{"compound": "Ba2 In1 Sb1 Se5", "space_group": "Cmc2₁", "system": "+3% biaxial strain parallel to (001)", "method": "DFT-LDA", "hole mass (harmonic mean over directions) [m_e]": 0.553, "energy relative to the unstrained cell [meV/atom]": 9.683, "mean in-plane stress, positive in tension [GPa]": 1.810}
{"compound": "As1 Fe2 I1", "system": "2D sheet", "method": "PW91", "density of states within about 0.2 eV of the Fermi level [states/eV per atom]": 0.699, "spin polarisation near the Fermi level [%]": 16.68, "largest spin moment on one atom [μB]": 2.296}
{"compound": "germanium monophosphide (GeP)", "system": "2D sheet", "method": "PBE0@PBE", "electron affinity [eV]": 3.4}
{"compound": "Y2GeSiO7", "space_group": "Cm", "system": "on the lattice of La2GeSiO7", "method": "r2SCAN meta-GGA", "calculated band gap [eV]": 4.4}
{"compound": "Br1 Cl1 H2 Sr2", "space_group": "P4mm", "system": "pressure: 16 GPa", "method": "GGA-PBEsol", "change in volume [%]": -21.19}
{"compound": "Co1 Cu1", "space_group": "P4/nmm", "method": "GGA-PBE", "bulk modulus [GPa]": 162}
{"compound": "TiCoNi2Al2", "space_group": "Amm2", "method": "r2SCAN meta-GGA", "remark": "doubtful: it includes the strain energy of another functional's geometry", "formation energy [eV/atom]": -0.5}
{"compound": "As4 Cs1 Nd1 Ni4", "space_group": "C2/m", "method": "GGA-PBEsol", "volume [Å³/atom]": 19}